{"formula": "(110)-oriented tetragonal In2SbSe surface", "sg": "P4/mmm", "case": "14.8 Å thick layer", "xc": "HSE06", "computed E_gap [eV]": 0.00}
{"formula": "CrFe2Pd8", "sg": "C2/m", "case": "(001) surface, 11.6 Å film", "xc": "r2SCAN", "remark": "not the ground state", "computed E_gap [eV]": 0.00}
{"formula": "(10-10)-oriented hexagonal Y3IrPd2Al3 surface", "sg": "P-62m", "case": "6.0 Å thick layer", "xc": "HISS", "computed E_gap [eV]": 0.00}
{"formula": "cubic PdNiZnIn", "sg": "F-43m", "xc": "GAM", "computed E_gap [eV]": 0.00}
{"formula": "monoclinic BaPtAuBiSb", "sg": "P21/m", "xc": "MVS", "computed E_gap [eV]": 0.00}
{"formula": "(100)-oriented monoclinic Ga6PAs5 surface", "sg": "C2", "case": "6.0 Å thick layer", "xc": "PBEsol", "computed E_gap [eV]": 0.21}
{"formula": "(11-20)-oriented trigonal BaMgBiH surface", "sg": "P3m1", "case": "4.8 Å thick layer", "xc": "HISS", "computed E_gap [eV]": 1.63}
{"formula": "rhombohedral potassium hexafluorophosphate", "sg": "R-3", "xc": "r2SCAN+D3(BJ)-ATM", "computed E_gap [eV]": 8.70}
{"formula": "triclinic K3ScH5F", "sg": "P1", "xc": "HSE06", "computed E_gap [eV]": 4.42}
{"formula": "(11-20)-oriented rhombohedral NiCuAl3 surface", "sg": "R3m", "case": "4.2 Å thick layer", "xc": "HISS", "computed E_gap [eV]": 0.00}
{"formula": "ZnPbF6", "sg": "R-3", "case": "(10-10) surface, 7.6 Å film", "xc": "HSE06", "computed E_gap [eV]": 2.28}
{"formula": "Hf2PSe", "sg": "R3m", "case": "(11-20) surface, 5.4 Å film", "xc": "vdW-DF3-opt2", "computed E_gap [eV]": 0.00}
{"formula": "Rh5Ni4", "sg": "I4/mmm", "xc": "HSE06", "computed E_gap [eV]": 0.00}
{"formula": "orthorhombic SrAu2SnS4", "sg": "I222", "xc": "HSE03", "computed E_gap [eV]": 1.66}
{"formula": "(10-10)-oriented trigonal AuNiBi2 surface", "sg": "P-3m1", "case": "15.0 Å thick layer", "xc": "HSEsol+SOC", "computed E_gap [eV]": 0.00}
{"formula": "Cu2ZnBr4", "sg": "P-42m", "xc": "HSE06", "computed E_gap [eV]": 2.75}
{"formula": "tetragonal YNiZnSi2", "sg": "I-4m2", "xc": "r2SCAN", "computed E_gap [eV]": 0.00}
{"formula": "(100)-oriented tetragonal Fe8Pt surface", "sg": "I4/mmm", "case": "17.1 Å thick layer", "xc": "HISS", "computed E_gap [eV]": 0.00}
{"formula": "trigonal SrBeSbH", "sg": "P3m1", "xc": "HSE06", "computed E_gap [eV]": 1.96}
{"formula": "tetragonal WPt5Cu4", "sg": "P4/mmm", "xc": "HSE06", "computed E_gap [eV]": 0.00}
{"formula": "orthorhombic LaPdGa2Si", "sg": "Imm2", "xc": "WC", "computed E_gap [eV]": 0.00}
{"formula": "(11-20)-oriented trigonal CaY2Te3 surface", "sg": "P-3m1", "case": "6.5 Å thick layer", "xc": "HSE06", "computed E_gap [eV]": 0.00}
{"formula": "(111)-oriented cubic ZrCd3 surface", "sg": "Pm-3m", "case": "15.0 Å thick layer", "xc": "TM", "computed E_gap [eV]": 0.00}
{"formula": "(100)-oriented tetragonal Mg2LaSnGe surface", "sg": "I4mm", "case": "13.2 Å thick layer", "xc": "HSE06", "computed E_gap [eV]": 0.00}
{"formula": "trigonal MgZn3SSe3", "sg": "P3m1", "xc": "HSE06", "computed E_gap [eV]": 2.67}
{"formula": "monoclinic Ag5Al3", "sg": "C2/m", "xc": "HSE06", "computed E_gap [eV]": 0.00}
{"formula": "(11-20)-oriented rhombohedral RbWCl6 surface", "sg": "R-3m", "case": "9.5 Å thick layer", "xc": "HSE06", "computed E_gap [eV]": 0.00}
{"formula": "tetragonal Mn2Co4PbSb", "sg": "P4/mmm", "xc": "r2SCAN", "computed E_gap [eV]": 0.00}
{"formula": "HfCoAl2", "sg": "Cmcm", "case": "(001) surface, 16.5 Å film", "xc": "PBEsol", "computed E_gap [eV]": 0.00}
{"formula": "LaScPd2Ga2", "case": "(10-10) thin film, ~12 Å thick, outermost Ga replaced by Zn", "xc": "HSE06", "computed E_gap [eV]": 0.00}
{"formula": "Y2Pt2Sn", "sg": "P4/mbm", "case": "(100) surface, 7.6 Å film", "xc": "HSE06", "computed E_gap [eV]": 0.00}
{"formula": "Ag2CdBr4", "sg": "Fmm2", "xc": "GFN1-xTB (tight binding)", "computed E_gap [eV]": 3.02}